At the r²SCAN level, tetragonal NdZnGa<sub>3</sub> (I-4m2) shows a mass per unit volume of 7.27 g cm⁻³, an energy above the lowest-energy combination of other phases of 9 meV/atom and a total density of states (TDOS) at E<sub>F</sub> of 0.25 per eV per atom.

At the r²SCAN+rVV10 level, tetragonal ordered Ba<sub>0.25</sub>Sr<sub>2.75</sub>AlO<sub>4</sub>F (P422) shows a bulk modulus K of 104 GPa.

According to r²SCAN, monoclinic K<sub>2</sub>Cd<sub>3</sub>GeAs<sub>4</sub> (Cm) has an atomic volume of 27.2 Å³/atom.

At the r²SCAN+rVV10 level, monoclinic Hf<sub>2</sub>(PO<sub>4</sub>)<sub>2</sub>(SeO<sub>4</sub>) (Pc) shows a formation energy of -2.56 eV per atom.

At the DD-RSH-CAM with spin-orbit coupling level, monoclinic CuSi<sub>2</sub>P<sub>3</sub> (Cc) shows a theoretical energy gap of 0.90 eV.

According to r²SCAN, the orthorhombic Tb<sub>3</sub>Au<sub>3</sub>Ga<sub>8</sub> (011) surface (Immm) has an E<sub>surf</sub> of 1.03 J m⁻².

According to r²SCAN, Mn3GaC (Pm-3m) has a G-modulus of 70 GPa and a tensile modulus of 174 GPa.

At the r²SCAN, with independent particles level, Cr2Ga (I4/mmm) shows a thin-film extinction coefficient (k) at λ = 248 nm of 2.40 and a film refractive index at 248 nm of 2.05.

At the r²SCAN+rVV10 level, the monoclinic Sr<sub>5</sub>Ti<sub>2</sub>N<sub>6</sub> (11-1) surface (C2/c) shows an E<sub>surf</sub> of 0.94 J m⁻².

At the PBEsol level, ScTi2O5 (C2/c) shows a G-modulus of 84 GPa and a tensile modulus of 219 GPa.

At the r²SCAN level, cubic ZrMnPt<sub>6</sub> (Fm-3m) shows a solar absorptance of a flat surface of 40 %, a visible light transmittance of a film 10 nm thick of 12 %, a localised surface plasmon Q factor (−ε<sub>1</sub>/ε<sub>2</sub>) for 633 nm light of 0.00, an optical reflectance for 633 nm light of 58 %, an average interband ε<sub>2</sub> from 800 to 2500 nm of 34.7 and an average C<sub>abs</sub>/V of a small sphere in water (λ = 700–1350 nm) of 4.4 μm² per μm³.

According to r²SCAN, tetragonal BeZnSi<sub>2</sub>As<sub>4</sub> (I-4) has a mass per unit volume of 4.43 g cm⁻³, an energy above the lowest-energy combination of other phases of 10 meV/atom and an energy of cohesion of 3.54 eV per atom.

According to r²SCAN, the orthorhombic HfTiN (021) surface (Pmn2<sub>1</sub>) has an E<sub>surf</sub> of 2.11 J m⁻².

At the harmonic phonons in HSE06 (with PBEsol+U's Born charges) level, K3EuV2O8 (P21/m) shows an rms vibrational amplitude of vanadium along a single axis at 298 K with the HSE06 hybrid functional of 0.088 Å and a HSE06 V-projected mean phonon frequency of 431 cm^-1.

At the r²SCAN level, AgGaTeS (I212121) shows a mass per unit volume of 5.44 g cm⁻³, an energy above the lowest-energy combination of other phases of 36 meV/atom and an energy of cohesion of 3.18 eV per atom.

According to r²SCAN+rVV10, monoclinic LaGeSe<sub>3</sub> (P2<sub>1</sub>/c) has a mass per unit volume of 5.61 g cm⁻³, an energy above the lowest-energy combination of other phases of 2 meV/atom and an energy of cohesion of 4.62 eV per atom.